Simulation summary

[DFT (LDA)] MnNiP (space group Pnma), (010)-oriented surface, film thickness 5.2 Å (remark: doubtful: it includes the strain energy of another functional's geometry): surface energy σ = 2.27 J m-2